First-principles data

| Compound | Symmetry | Case | Functional | Remark | Result |
|---|---|---|---|---|---|
| Co1 Fe6 Ni3 Pd2 | P4mm | - | GGA-PBEsol | - | crystal density 9.306 g/cm³; average nearest-neighbour interatomic distance 2.494 angstrom; a-axis lattice constant 2.577 angstrom; unit cell dimension c 21.04 angstrom; average distance from the Pd site to its 12 nearest neighbors 2.624 angstrom |
| GeO | - | sheet | HSE06 | - | calculated Eg 3.33 eV |
| C2 N2 Se2 Zn1 | P2₁/c | - | r²SCAN | doubtful: it includes the strain energy of another functional's geometry | formation enthalpy 0.19 eV atom⁻¹ |
| C₆H₄F₄I₂N₂ | P-1 | - | rVV10 | doubtful | hole effective mass (harmonic mean over directions) 1.417 m0 |
| La5YSe4 | I4/m | - | GGA-PBEsol | - | formation enthalpy -1.33 eV atom⁻¹ |
| Fe5 Ni1 Pt4 | P4/mmm | -1.5% uniaxial strain along [001] | GGA-PBEsol | - | magnetic moment 1.61 μ_B/atom |
| As1 Bi1 Pt16 | C2/m | - | r²SCAN | - | formation enthalpy 0.01 eV atom⁻¹ |
| Pb2BiInS5 | Cmc21 | - | GAM | doubtful: it includes the strain energy of another functional's geometry | formation enthalpy -0.36 eV atom⁻¹ |
| W2SSe2Te | P3m1 | +0.8% biaxial strain in the (0001) plane | HSE06+D3 | - | a-axis lattice constant 3.312 angstrom; unit cell dimension c 13.22 angstrom; crystal density 9.058 g/cm³; average nearest-neighbour interatomic distance 2.516 angstrom; shortest W–neighbor distance in the first coordination shell 2.424 angstrom; maximum distance from W to its first-shell neighbors 2.684 angstrom |
| C₂₂H₁₈N₄O₆S₂ | P2₁/c | +1.5% uniaxial strain along [100], other dimensions held | CAM-B3LYP | doubtful: the k-mesh, or the interpolation on it, may be too coarse | calculated Eg 4.49 eV |
| Cu4 Pb1 S4 Se2 Si1 | Cm | - | r²SCAN | - | atomic volume 20.3 Å^3/atom |
| titanium phosphide (TiP) | Fm-3m | on the lattice of ScP | rev-vdW-DF2 | - | electronic DOS in a window of about ±0.2 eV centered on the Fermi energy 0.894 states/eV per atom; ⟨vF⟩ 4.049 10⁵ m/s |
| Hf2 N1 O1 Zr6 | Fm-3m | -1% uniaxial strain along [110] | r²SCAN | - | electronic DOS in a window of about ±0.2 eV centered on the Fermi energy 0.767 states/eV per atom; strain energy per atom 1.195 meV per atom; uniaxial tensile stress (negative in compression) -2.038 GPa |
| tin carbide (SnC) | P2₁/m | at 2.5 GPa | HSE06 | - | electronic DOS in a window of about ±0.2 eV centered on the Fermi energy 0.272 states/eV per atom |
| Ge1 In2 S4 | I-4m2 | on the lattice of GeBi2S4 | r²SCAN | - | average nearest-neighbour interatomic distance 2.595 angstrom; average distance from the In site to its 6 nearest neighbors 2.722 angstrom |
| Fe2 Pd2 Pt3 | C2/m | spins 120° spiral | GGA-PBEsol | - | magnetic moment 0.00 μ_B/atom |
| Al8 Nb1 | I4/mmm | - | optPBE-vdW | without LO-TO splitting | highest-frequency Γ mode without LO–TO splitting 287 cm^-1 |
| Al2 Ga3 P1 Sb4 | R3m | -3.6% uniaxial strain along [11-20] | GGA-PBEsol | - | calculated Eg 0.00 eV |
| Cd3 Se1 Sn2 Te4 | Cm | - | GGA-PBEsol | - | hole effective mass (harmonic mean over directions) 0.432 m0 |
| Al6 Co1 Cu2 Ru1 | P3m1 | - | HSE06 | - | incompressibility 132 GPa |
| PbCdS2 | P3m1 | at 2 GPa | r²SCAN | - | atomic volume 28.7 Å^3/atom |
| Al1 Fe10 Ga5 | Immm | - | r²SCAN | doubtful: it relaxed to a cell whose proportions differ from the given one's by over 8% | electronic DOS in a window of about ±0.4 eV centered on the Fermi energy 0.490 states/eV per atom; spin polarization around the Fermi energy -34.96 %; maximum spin magnetic moment on a single atom 2.734 Bohr magnetons |
| In1 Pd5 Zr4 | P4/mmm | - | HSE06 | - | atomic volume 18.5 Å^3/atom |
| Mo2 Te6 W1 | C2/m | - | r2SCAN+rVV10 | - | atomic volume 25.8 Å^3/atom |